Formula; Case; Functional; Remark; E(+4/+3) − EV, with EV of amorphous InGaZnO4 [eV]
O vacancy with added N near the amorphous SiO2/amorphous InGaZnO4 interface; depth in a-SiO2 = 0.3 Å, relative to interface 1; TASK; "one site in one model; one charge is only metastable; the passivant doesn't stay bonded at the defect; a nearby site is lower; a lower state of another sort isn't counted; includes a wider rearrangement of the stack; an unsure charge correction; its depth differs with its charge; the same calculation in HSE06 missed its lab check"; -0.06